Rb2LiYF6 (Fm-3m)
functional: r2SCAN
D_calc: 4.07 g cm⁻³
energy above the convex hull of competing phases: 29 meV/atom
E_coh: 4.83 eV per atom